Simulation summary

PBEsol run on TaAgCu2 (I4/mmm), using the TaRuCu2 cell parameters finished: mean density of states in a window of roughly ±0.2 eV centred on E_F = 0.802 states/eV per atom, Fermi velocity averaged over the Fermi surface = 3.172 10⁵ m/s, direction-averaged Drude plasma frequency = 4.687 eV, ab-plane unscreened plasma frequency = 5.261 eV, c-axis Drude plasma frequency = 3.247 eV, directionally averaged resistivity–mean free path product = 9.583 10⁻¹⁶ Ω m²
r²SCAN+D3(BJ) run on C2F4 (P2_1/c), pressurized to 1 GPa (remark: without LO-TO splitting) finished: ω_max(Γ) = 1915 cm-1
PET-OMat-S (machine-learned potential) run on Fe2Co3Ni (C2/m) finished: enthalpy of formation = 0.01 eV per atom
r2SCAN run on MgAg2SnSe4 (I-42m), biaxially strained by -0.5% in the (100) plane (remark: without LO-TO splitting) finished: ω_max(Γ) = 280 cm-1
SevenNet-l3i5 (machine-learned potential) run on Cu3Ni2 (C2/m), using the Mo3Ni2 cell parameters finished: softest optical mode frequency at q = 0 (negative if unstable) = -41.88 cm-1
HSE06 run on Hf2RuSi2 (Immm) finished: mean density of states in a window of roughly ±0.2 eV centred on E_F = 0.393 states/eV per atom, shear modulus (VRH average) = 112.6 GPa, modulus of elasticity (Hill average) = 282.8 GPa, ν (Hill average) = 0.256, polycrystalline longitudinal elastic wave velocity v_l = 5.705 km/s, transverse elastic wave velocity in the polycrystal = 3.268 km/s
PET-OMat-S (machine-learned potential) run on GaIn3As3Sb (Cm) (remark: without LO-TO splitting) finished: ω_max(Γ) = 229 cm-1
HSE12 run on YCuS2 (Cm) finished: theoretical band gap = 2.86 eV
SG4 run on BaSrTaNbO7 (P1) finished: one-third of the trace of the high-frequency dielectric tensor = 3.313, n_avg (long-wavelength limit, mean over directions) = 1.820
r2SCAN run on Ba3Ca2As4 (C2/m) (remark: without LO-TO splitting) finished: ω_max(Γ) = 248 cm-1
r²SCAN-L run on Bi2SiO5 (Cmc2_1), [001]–[010] shear strain: +3.6% finished: ΔE vs. the undeformed cell = 2.827 meV atom⁻¹, shear stress component = 1.805 GPa
PET-OMAD-S (machine-learned potential) run on CaLaSe2 (P4/mmm) (remark: without LO-TO splitting) finished: ω_max(Γ) = 179 cm-1
r2SCAN run on In4SbP3 (Pm-3m), on the lattice of In4SbAs3 finished: mean density of states in a window of roughly ±0.2 eV centred on E_F = 0.605 states/eV per atom
PBEsol+D3(BJ)-ATM run on Cu2ZnBr4 (P-42m), at 3 GPa finished: mean atomic volume = 21.6 Å³ per atom
PBEsol run on KSr2O6I (R-3), biaxially strained by -1.5% in the (11-20) plane finished: ΔE vs. the undeformed cell = 2.283 meV atom⁻¹, average in-plane stress (tensile positive) = -1.614 GPa
HSE06+D3(BJ) run on Te2Se (P63mc), at 6 GPa (remark: doubtful: the gap is so narrow that the bands may be crossed or inverted) finished: theoretical band gap = 0.10 eV